{"compound": "rock-salt InN", "space_group": "Fm-3m", "system": "(001) surface, 9.3 Å film", "method": "PBEsol", "remark": "doubtful", "density of states within about 0.2 eV of the Fermi energy [states/eV per atom]": 0.063}